* PdSeO4 (palladium(II) selenate) (C2/c, monoclinic): r2SCAN+rVV10 density ρ 4.90 g/cm³, energy above the convex hull of competing phases 97 meV per atom, E_coh per atom 3.67 eV atom⁻¹
* B2O3 (diboron trioxide) (P61, hexagonal): DFT (r2SCAN) density ρ 3.22 g/cm³, energy above the convex hull of competing phases 86 meV per atom, E_coh per atom 6.64 eV atom⁻¹; vs experimental value: B2O3 (amorphous): density = 1.8 g/cm³; B2O3 (phase not stated): cohesive energy = 6.467 eV per atom (heats of formation)